Calculated properties

With an optimally tuned hybrid (PBE-based), we obtain for monoclinic In₃AsS₃ (space group Cm) a tuned SR EXX fraction of 29.8 % and a spread Ω of the Wannier function used in the optimal tuning of 1.94 Å².